Compound & Space group & System & Functional & Remark & Result \\
\hline
MgZn3Se4 & P-43m & Sb on Se's site, an ordered alloy & DD-RSH-CAM & a further charge may be stable; this method missed its lab check & highest stable charge 4 e; lowest stable charge -1 e \\
NbC & Fm-3m & O trapped at a vacancy of C, O next to 6 Nb & r2SCAN & - & Bader charge of O -1.41 e; Bader volume of O 11.2 Å³ \\
aqueous [Hf(H2P2O7)(OH)2(H2O)4] complex & - & capped trigonal prismatic, singlet, ligand bound by 1 phosphoryl O, protonated at phosphoryl O ×2; ligand, in any protonation state: pyrophosphate & ωB97M-V/SMD//B3LYP-D4 with no outer waters & - & Wiberg bond order from Hf to the ligand's phosphoryl O 0.48; lowest Wiberg bond order from Hf to hydroxide 0.81; highest Wiberg bond order from Hf to hydroxide 0.84; lowest Wiberg bond order from Hf to water 0.34; highest Wiberg bond order from Hf to water 0.40 \\
LaF3(0001) & - & ligand transfer F* + B(OCH3)3 → OCH3* + BF(OCH3)2, which hands OCH3 to a top La atom (originally bonded to 9 F), 1.33 nm² cell & rev-vdW-DF2//r2SCAN+rVV10 & not checked against measurements; other bonds change too & reaction energy (from the separated reactants to the separated products) 0.39 eV; desorption energy of the gaseous product 0.96 eV \\
SiH4 on Si-terminated TaSi2(10-12) with a preadsorbed N(CH3)2 density of 3.9 × 10¹⁴ cm⁻² & - & slab cell with a surface area of 1.53 nm² & rev-vdW-DF2 & the layer rearranges into a higher form than its reference, and a lower one may exist & net Bader charge on the adsorbate -0.60 e; work function change on adsorption 0.14 eV; highest harmonic wavenumber of the adsorbate 2202 cm-1 \\
amorphous InZnO_x (In/Zn = 2/1) & - & O atom (bonded to 1 In and 2 Zn at 1.94 to 2.08 Å), melt-quench model no. 7, without defects & HSE06 on r2SCAN geometries & such values missed their lab check; a learned potential made the glass & quadrupole coupling C_Q of ¹⁷O 6.49 MHz \\
monoclinic HfO2 & - & Al_Hf-Ti_Hf complex, charge 0, spin 1/2, about C1 symmetry, nucleus: O with 3 Hf at 2.02 to 2.16 Å, 2.97 Å from the atom with the most spin & r2SCAN on HSE06 geometries & a lower, rearranged state exists & quadrupole coupling eQVzz/h of ¹⁷O -0.89 MHz; net spin on the atom (in its Voronoi cell) 0.026 electrons \\
Ti2AlC & P63/mmc & vacancy-mediated beryllium diffusion, Al-site substitutional–vacancy pair, vacancy also on the Al site & PBEsol on r2SCAN geometries & not checked against measurements & solute-vacancy binding energy (positive if they attract) 0.05 eV \\
product complex of the gas-phase protolysis Zr(N(CH3)2)4 + HCOOH → Zr(N(CH3)2)3(HCOO) + HN(CH3)2 & - & singlet state & ωB97X-D3(BJ) & - & Zr-N distance (bond that the reaction breaks) 2.53 Å; Zr-N Mayer bond order (bond that the reaction breaks) 0.23; H-O distance (bond that the reaction breaks) 2.67 Å; H-O Mayer bond order (bond that the reaction breaks) 0.00; Zr-O distance (bond that the reaction forms) 2.29 Å; Zr-O Mayer bond order (bond that the reaction forms) 0.88 \\
TiN & Fm-3m & Cr replacing Ti at the metal-centered coherent twin boundary (cations on the twin plane), (111), & r2SCAN & - & magnetic moment of Cr (on the site nearest the fault plane) 2.56 μB \\
amorphous Ga2O3 & - & O atom (neighbours Ga at 1.77 Å (which has 4 O), Ga at 1.78 Å (4 O); 1.89 Å from the defect) at an O vacancy (charge +2; the missing O was bonded to 3 Ga; nearest metals Ga at 2.4 Å, Ga at 2.7 Å, Ga at 2.8 Å, Ga at 3.0 Å and Ga at 3.0 Å) & r2SCAN ΔSCF & not checked against measurements; a learned potential made the glass; without the cell's charged background, about 0.2 eV higher per unit of positive charge & core-level O 1s binding-energy shift (relative to its element's mean in the defect-free film) -1.15 eV \\
InGaZnO4 (R3m) with B on 6.25% of the Zn sites (7.7×10²⁰ cm⁻³) & - & crystal with Ga and Zn in separate layers, periodic array of neutral dopants, at the undoped r2SCAN lattice, site symmetry m, no spin-orbit coupling & TASK on r2SCAN geometries & not checked against measurements; another form is close in energy, and other methods may prefer it & band velocity relative to the undoped band's (corrected for the array's band folding, at the Fermi surface) 0.99; spectral weight kept by the unfolded band (at the Fermi surface) 96 %; share of the band on B (at the Fermi surface) 0.2 %; share of the band on the replaced atom before doping (at the Fermi surface) 0.5 % \\
CaF2(111) & - & reaction CaH* + F* + H2(g) → CaH2* + HF(g) at a top Ca atom (originally bonded to 7 F), 1.52 nm² slab cell & HSE06-D3(BJ)//r2SCAN+rVV10 & not checked against measurements & reaction energy of the ligand's uptake 2.33 eV \\
amorphous GaZnO_x (Ga/Zn = 1/5) & - & Zn atom (neighbours O at 1.89, 1.97 and 2.12 Å; H at 1.62 Å; nearest metal Zn at 2.77 Å; 1.62 Å from the defect) at interstitial H (charge -1; as H on metal; nearest metals Zn at 1.6 Å, Zn at 1.8 Å, Zn at 3.0 Å, Zn at 3.0 Å and Zn at 3.2 Å) & r2SCAN ΔSCF & not checked against measurements; a learned potential made the glass; usually not the lowest form at this charge; without the cell's charged background, about 0.2 eV higher per unit of positive charge & core-level Zn 2p binding-energy shift (relative to its element's mean in the defect-free film) -0.01 eV \\
W2C & P-31m & La migration by the vacancy mechanism, on W's site, paired with a vacancy of W & RPBE on r2SCAN geometries & not checked against measurements & solute-vacancy binding energy (positive if they attract) 2.13 eV \\
bare Cu2O (111) substrate & - & Si atom (in Cl2HSi; bonded to H and 2 Cl, and to O of the surface) of reacted SiHCl3 (split into Cl2HSi (on Cu and O) and Cl (on Cu)), adsorption density 0.81 nm⁻² & HSE06 ΔSCF on r2SCAN+rVV10 geometries & not checked against measurements; another termination may be more stable; the surface is metastable, as it has a lower form; includes a rearrangement of the slab; other products may be lower; less sure, as electrons probably drifted into a level that the hole pulls down & core-level Si 2p3/2 binding-energy shift (relative to Si bonded to H and 3 Cl in gaseous SiHCl3) -1.33 eV \\
β-Si3N4 & - & Si_N-H_i complex, N site, CN = 3 (Si), d_avg = 1.74 Å, M = 0 μB (q = 0), 1 μB (q = -1) & HISS + one-dimensional multiphonon theory with HSE06 coupling & one charge is never the lowest (negative U); one vibration describes it poorly; other routes probably dominate; such values missed their lab check badly, and real capture can be far faster & direct multiphonon capture cross-section at 300 K (electron capture at charge 0) 7.7e-17 cm² \\
polar orthorhombic (Pca21) ZrO2 with Ga on 6.25% of the cation sites and compensating vacancies on 1.56% of the O sites & - & (001) film, -2% biaxial strain, Zr30Ga2O63 SQS cell, homogeneous polarization switching via Pbcm with O crossing the cation planes & r2SCAN+rVV10 & not checked against measurements & switching barrier 107.4 meV per formula unit; energy of the reversed state relative to the start, with the dopants left in place 12.3 meV per formula unit; spontaneous polarization (half the charge switched along c) 70.0 μC/cm² \\
Pd3Be & Cmcm & - & r2SCAN & not checked against measurements & share of the Fermi surface area (open sheets) 97 %; share of the Fermi surface area (closed electron pockets) 2 % \\
quartz (SiO2) & P3221 & Au_Si, lowest formation energy configuration for each q & HSEsol & not checked against measurements & transition level above valence band (+1/0) 0.78 eV \\
Pt(111)-supported Mg3 cluster & - & lowest-lying isomer found, unreacted with the support & PBEsol & the same calculation in r2SCAN+rVV10 missed its lab check & binding energy per atom against isolated adatoms (positive if bound) -0.16 eV; energy to detach one atom as an isolated adatom -0.23 eV; energy per atom relative to the bulk metal -1.38 eV; binding energy per atom against free atoms (positive if bound) 3.09 eV \\
isolated Ta adatom at the A-type step (square microfacet) of Ni(111) & - & - & RPBE & the same calculation in r2SCAN+rVV10 missed its lab check on metal adatoms; one such structure, met by chance & adsorption energy from the free atom, once it has entered or rearranged the surface -7.559 eV \\
amorphous InZnO_x (In/Zn = 1/2) & - & Zn atom (bonded to 4 O at 1.90 to 2.02 Å), melt-quench model no. 6, without defects & r2SCAN & such values missed their lab check; a learned potential made the glass & quadrupole coupling C_Q of ⁶⁷Zn 21.6 MHz; field-gradient asymmetry η 0.56 \\
N2 adsorbate on D0₂₃-type ZrAl3(110), Al termination & - & - & r2SCAN+rVV10//rev-vdW-DF2 & the same calculation in rev-vdW-DF2 missed its lab check & adsorption energy (negative if bound) -0.64 eV; formation energy (against NH3(g) and H2(g)) 1.35 eV \\